Computed values

formula	space group	case	functional	remark	result
single Rh adatom at a type-A step edge (square microfacet) of Os(0001)	-	-	RPBE	the same calculation in r2SCAN+rVV10 missed its lab check on barriers	hop barrier on the terrace at the top of the step 0.544 eV; activation energy for adatom hopping along the foot of the step 1.030 eV; Ea for step descent by hopping (initial state at the upper step edge) 0.646 eV; ΔEES for the hopping mechanism, ETS(descent) − ETS(terrace) -0.150 eV; activation energy for step descent via the exchange mechanism, starting at the upper edge 1.271 eV; Ehrlich–Schwöbel barrier via atomic exchange (saddle-point energy at the step minus that on the terrace) 0.475 eV
NbSi2	P6222	vacancy-mediated Ga diffusion, occupying the Si lattice site, associated with a missing Si atom	optB86b-vdW on r2SCAN geometries	not checked against measurements	vacancy–solute binding energy, positive for attraction 0.03 eV
monoclinic ZrO2	P21/c	Ti on Zr's site	HSE06	less sure for a partly filled d or f shell; a charge may not be stable; the host's gap may be too narrow; this method missed its lab check	charge-state transition level (-/2-) under the CBM 0.14 eV
reaction HOCl + Ge(OH)(SiH3)3 → HCl + Ge(OH)(SiH3)2(OSiH3) in aqueous solution	-	solutes in molecular (undissociated) form, 1 M in pure water, implicit solvation only	r2SCAN-D4/SMD//B3LYP-D4	checked against only a few measurements	free energy of reaction ΔGr (T = 25 °C) -348.9 kJ/mol
a-HfO2 on a-Al2O3	-	O atom (bonded to 2 Al at 1.77 to 1.78 Å and 1 Hf at 2.04 Å; 3.7 Å from the defect's centre; 1.0 Å into the amorphous Al2O3 from the interface) at interstitial H (charge +1; 0.7 Å into the amorphous HfO2 from the interface) in a stack	PBEsol ΔSCF on HSE06 geometries	atoms' shifts narrowly missed their lab check; one small model of the interface; includes a wider rearrangement of the stack	O 1s binding energy shift with respect to the same atom without the defect 0.09 eV; ΔEB^initial(O 1s) vs. the same atom without the defect 0.09 eV; core-hole screening contribution to the O 1s shift with respect to the same atom in the absence of the defect 0.00 eV
bare (001) surface of C54-TiSi2	-	O atom (in C6O5W; bonded to C, and to Ti of the surface; one of 2 alike) of reacted W(CO)6 (split into C6O5W (on Si and Ti) and O (on Si and Ti)), coverage 0.64 × 10¹⁴ cm⁻²	r2SCAN on r2SCAN+rVV10 geometries	the thin slab distorts; the surface is metastable, as it has a lower form; other products may be lower	Bader charge on O in the ground state -1.24 e; Bader charge of O with the core hole (hole charge included) -0.80 e; adsorbate Bader electron gain in the core-hole state (overstates charge transfer) 0.72; full span of initial-state O 1s XPS shifts within the set of like atoms (highest − lowest) 0.18 eV
interstitial H in amorphous In-Ge oxide (In:Ge = 5:1)	-	mean over sites	DD-PBE0	a learned potential made the glass; not checked against measurements; only 5 of 18 sites gave a value; in r2SCAN it would probably ionise first at some sites	lowest Eb, metal-bound H → OH, single hop, charge -1 0.64 eV
freestanding (101)-oriented Hf0.5Zr0.5O2 thin film 4 cation layers thick, cut from the ferroelectric orthorhombic Pca2_1 phase	-	spontaneous polarization along c, Hf/Zr/Hf/Zr plane sequence, 1 OH⁻/37 Å² added to the + face, 1 H⁺/37 Å² to the − face	r2SCAN+rVV10	not checked against measurements; the bare film is only metastable	reaction energy relative to the bare film per pair of charges added to the surfaces, with uptake of H2O (negative if favorable) -2.978 eV
amorphous indium gallium oxide with an atomic In:Ga ratio of 2:1	-	O atom (bonded to 1 In and 2 Ga; 2.70 Å from the defect) at interstitial H (charge -1; as H on metal; nearest metals Ga at 1.6 Å, In at 2.1 Å, Ga at 3.0 Å, Ga at 3.1 Å and Ga at 3.4 Å)	HSE06 on r2SCAN geometries	such values missed their lab check; a learned potential made the glass; usually not the lowest form at this charge	¹⁷O quadrupole coupling constant (C_Q) 4.12 MHz
a free-standing (101) film of 6 cation layers cut from tetragonal (P42/nmc) Hf0.5Zr0.5O2	-	indexed on a 3.6 × 3.6 × 5.2 Å cell, Hf and Zr in alternate planes, with 2 H2O taken up on each face, doped with 1 La for Hf and 1 interstitial H per 45 Å² cell, dopants in the middle layers	r2SCAN+rVV10	not checked against measurements	ECN_av(La) 7.5; average bond length around lanthanum 2.443 angstrom; mean Bader charge qB of lanthanum 2.16 e; shortest lanthanum–hydrogen distance 2.96 angstrom; average change in the vectors between bonded atoms far from any dopant 0.13 angstrom
aqueous Sc-O scission with the HF/H3O⁺ pair as the etchant (ScCl2(H2O)-OSc(OH)2(H2O) cluster for Sc2O3)	-	pathway via initial coordination of the entering group to the metal, an alternative to the lowest one located, 3 additional explicit waters, preassembled etchant at 1 mol/L	LC-ωPBE-D3(BJ)/SMD//B3LYP-D4	this method missed its lab check; the metal has fewer neighbors than in many solids, so may react far more easily than its film; the metal may hold too few waters; ωB97M-V's barriers on metals are below measured ones; forms with a further bridge, which can be much lower, were left out	Gibbs energy of activation at 25 °C taken as the largest increase from the reactants or any preceding minimum 53.6 kJ/mol
HfC	Fm-3m	vacancy-mediated Os diffusion, at a C lattice site with a paired C vacancy, rich limits bounded by the pure elements or by spontaneously forming vacancies, no competing compounds included	PBEsol on r2SCAN geometries	the same calculation in r2SCAN missed its lab check; diffusion in real samples may be far faster	diffusion activation energy at the equilibrium vacancy concentration under Hf-rich conditions 1.95 eV; diffusion activation energy at the equilibrium vacancy concentration under C-rich conditions 3.16 eV
α-Al2O3	R-3c	Ca on Al's site next to interstitial Cu, charge +2, spin 1, about C1 symmetry, nucleus: Cu with 6 O at 1.87 to 1.92 Å and 1 Al at 2.27 Å, part of the defect and with the most spin	DD-PBE0 on HSE06 geometries	transition-metal guests' couplings missed their lab check; much of the isotropic part may be the PAW potential's error; the orbital term is left out, and may be large	⁶³Cu isotropic hyperfine constant -320 MHz
splitting of surface-bound SiHCl3 into adsorbed SiHCl2 and one chlorine adatom on the silicon-terminated (112) face of tetragonal WSi2 precovered with 6.4 bromine atoms per square nanometer	-	slab area 1.24 × 10⁻¹⁴ cm² per cell	optB88-vdW//rev-vdW-DF2	the same calculation in rev-vdW-DF2 missed its lab check on clean surfaces' barriers; the surface itself rearranges; the layer rearranges into a higher form than its reference, and a lower one may exist; the layer has a lower arrangement that the search missed; the barrier may be too high, as the path starts above the reactants' lowest state	reverse reaction barrier with respect to separately adsorbed products 1.73 eV
Pd2Si	P-62m	vacancy-mediated Au diffusion, occupying the Pd lattice site, associated with a missing Pd atom	RPBE on r2SCAN geometries	not checked against measurements; activation energies built on it missed their lab check	migration energy along [001] 0.96 eV; upper-bound activation energy for migration in three dimensions 1.00 eV; E_saddle,max (solute hops) − E_min (solute–vacancy pair) 0.68 eV
an O vacancy with added H near the interface of orthorhombic Hf0.5Zr0.5O2(100) on amorphous SiO2	-	5.9 Å into the orthorhombic Hf0.5Zr0.5O2 from interface 1	HISS	one site in one model; a metastable level in HSE06; the passivant doesn't stay bonded at the defect; a nearby site is lower; a lower state of another sort isn't counted; its depth differs with its charge; the same calculation in HSE06 missed its lab check	trap level Et(+3/+2) referenced to EV of orthorhombic Hf0.5Zr0.5O2 4.20 eV
hydroxylated α-cristobalite SiO2(101) (single silanols, 4.9 OH/nm²)	-	N atom (in C8H21N2Sn; bonded to 2 C and Sn; accepting an H bond from O; one of 2 alike) of the adsorbed product of the step O-H* + Sn(tBu)(NMe2)3 → O-Sn(tBu)(NMe2)2* + HNMe2, coverage 0.61 × 10¹⁴ cm⁻²	r2SCAN on r2SCAN+rVV10 geometries	the product may have lower forms	Bader charge on N in the ground state -1.24 e; Bader charge of N with the core hole (hole charge included) -1.17 e; adsorbate Bader electron gain in the core-hole state (overstates charge transfer) 0.13; full span of initial-state N 1s XPS shifts within the set of like atoms (highest − lowest) 0.24 eV
Ag	Fm-3m	in tension along [100], other stresses relaxed	r2SCAN	past the first instability in r2SCAN	lateral strain ε_lat normal to the plane containing the load axis and [010] at 27.5% longitudinal tensile strain -6.1 %; lateral strain ε_lat normal to the plane containing the load axis and [010] at 30% longitudinal tensile strain -6.2 %; lateral strain ε_lat normal to the plane containing the load axis and [010] at 32.5% longitudinal tensile strain -6.4 %; lateral strain ε_lat normal to the plane containing the load axis and [010] at 35% longitudinal tensile strain -6.6 %; lateral strain ε_lat normal to the plane containing the load axis and [010] at 37.5% longitudinal tensile strain -6.7 %; lateral strain ε_lat normal to the plane containing the load axis and [010] at 40% longitudinal tensile strain -6.8 %
diamond-cubic Ge	Fd-3m	Hg at a substitutional site, at the measured lattice, charge -1, spin 1/2, about Cs symmetry, nucleus: Ge with 4 Ge at 2.44 to 2.46 Å, 6.23 Å from the atom with the most spin, mean of 2 alike	HSE06	probably depends on the cell's size; sensitive to the k-mesh	net spin within the atom's Voronoi cell 0.031 electrons; net s-electron spin within the atom's projector augmented-wave sphere 0.002 electrons; atomic p spin population ρp (PAW sphere) 0.018 electrons; d-orbital spin population in the atom's PAW sphere 0.001 electrons
amorphous phase of In-Ga-Zn-O with 3:1:1 cation stoichiometry	-	O atom (bonded to 4 In; 3.39 Å from the defect) at interstitial H (charge -1; as H on metal; nearest metals In at 1.8 Å, In at 1.9 Å, In at 3.1 Å, In at 3.3 Å and Ga at 3.4 Å)	HSE06 on r2SCAN geometries	such values missed their lab check; a learned potential made the glass; usually not the lowest form at this charge	¹⁷O quadrupole coupling constant (C_Q) 2.10 MHz
monoclinic HfO2	P21/c	defect pair of In at the Hf position and Nb at the Hf position, charge -1, spin 1/2, about C1 symmetry, nucleus: Nb with 7 O at 1.94 to 2.27 Å, part of the defect and with the most spin	HSE06	transition-metal guests' couplings missed their lab check; much of the isotropic part may be the PAW potential's error; the PAW potential put a test molecule's isotropic part far off; the orbital term is left out, and may be large	⁹³Nb isotropic hyperfine coupling constant -253 MHz
a-ZrO2 on a-SiO2	-	O atom (bonded to 1 Si at 1.63 Å and 2 Zr at 2.12 to 2.19 Å; 5.0 Å from the defect's centre; 0.1 Å into the amorphous ZrO2 from the interface) at an O vacancy (charge 0; 2.8 Å into the amorphous ZrO2 from the interface) in a stack	HSE06 ΔSCF	atoms' shifts narrowly missed their lab check; one small model of the interface; includes a wider rearrangement of the stack; atoms move off their sites	O 1s binding energy shift with respect to the same atom without the defect 0.59 eV
gaseous InH2(NMe2)	-	name: (dimethylamido)dihydridoindium	G0W0@ωB97X-D3(BJ)//ωB97X-D3(BJ)	-	ionization energy of occupied level 1, counted from the highest, degenerate levels grouped 8.1 eV
Ag3Sn	Pmmn	Strukturbericht D0_a, b < c < a setting, shearing along [001] on (010), other stresses held at zero	r2SCAN	-	volume strain εV under 1.4% applied shear strain 0.0 %; volume strain εV under 3.5% applied shear strain 0.1 %; volume strain εV under 7% applied shear strain 0.2 %; volume strain εV under 8.8% applied shear strain 0.3 %; volume strain εV under 9.6% applied shear strain 0.4 %; volume strain εV under 10.5% applied shear strain 0.5 %